Within optB88-vdW, Mg replacing Pt (MgPt) in Cr3Si-type Nb3Pt (1 in 8) (remark: doubtful: it includes the strain energy of another functional's geometry) is found to have a substitutional energy of 2.34 eV.